{"formula": "bare Cu(111) versus amorphous HfO2 with 6.7 OH per nm²", "case": "initial uptake of (cyclopentadienyl)tris(dimethylamido)hafnium after the inhibitor methanesulfonic acid (100 Pa; a full layer wherever it stays), precursor at 10 Pa", "xc": "transition-state theory on r2SCAN+rVV10 (no better than guessing on published processes)", "remark": "this method missed its lab check on sticking probabilities; first steps on ideal surfaces, not a film's selectivity; one patch of a glass that a learned potential made; this approach missed its lab check on selectivity; uptake on Cu(111) is rough; uptake on HfO2 is rough", "decadic logarithm of the uptake rate ratio r(Cu(111))/r(HfO2) at 150 °C": 8.5, "decadic logarithm of the uptake rate ratio r(Cu(111))/r(HfO2) at 250 °C": 7.8}